First-principles data

PdGeSe (space group #29) by PET-OMat-S (machine-learned potential) => bulk modulus 95 GPa
In2Zn2Sc2YLa (space group #115) by DFT (PBEsol) => bulk modulus 65 GPa
MnTiSb (space group #129) by PET-OMat-S (machine-learned potential) => bulk modulus 103 GPa
Nb3Ge2 (space group #127) by DFT (PBEsol) => bulk modulus 192 GPa
GaIn3As4 (space group #38) by DFT (PBEsol) => bulk modulus 53 GPa
MoNbS3Se (space group #6) by rVV10 => bulk modulus 53 GPa
Sc6Y2Sb7As (space group #44) by SevenNet-l3i5 (machine-learned potential) => bulk modulus 62 GPa
RbMgSbBr6 (space group P312) by DFT (PBEsol) => bulk modulus 13 GPa
Cu2AgSrSb2 (space group #164) by DFT (PBEsol) => bulk modulus 64 GPa
WRuCu2 (space group P4/mmm) by DFT (r2SCAN) => bulk modulus 241 GPa
TiMoSi (space group Pnma) by DFT (PBEsol) => bulk modulus 198 GPa
SnRu5Hf4 (space group #123) by MACE-MPA-0 (machine-learned potential) => bulk modulus 192 GPa
GaAgMg2Se4 (space group #121) by hybrid DFT (HSE06) => bulk modulus 51 GPa
Ta2BaSe2S4 (space group #8) by PET-MAD-S 1.6 (machine-learned potential) => bulk modulus 39 GPa
Hf4SbAsP2 (space group #187) by DFT (PBEsol) => bulk modulus 139 GPa
TaY6O12 (space group #148) by DFT (PBEsol) => bulk modulus 161 GPa
Pb4SrSe5 (space group #71) by PET-OMat-S (machine-learned potential) => bulk modulus 44 GPa
Bi2Pb2RbCs (space group #44) by PET-OMAD-S (machine-learned potential) => bulk modulus 9 GPa
Ni2Co5CuAl8 (space group Amm2) by MACE-MPA-0 (machine-learned potential) => bulk modulus 175 GPa
ScAg8 (space group I4/mmm) by PET-OMat-S (machine-learned potential) => bulk modulus 87 GPa
Ta12SnAu3 (space group Fm-3) by PET-MAD-S 1.6 (machine-learned potential) => bulk modulus 170 GPa
ZrMgK2S4 (space group #10) by DFT (PBEsol) => bulk modulus 50 GPa
Zn3HgSTe3 (space group #156) by SevenNet-0 (machine-learned potential) => bulk modulus 42 GPa
Co3Al2Si (space group P4/mmm) by MACE-MPA-0 (machine-learned potential) => bulk modulus 204 GPa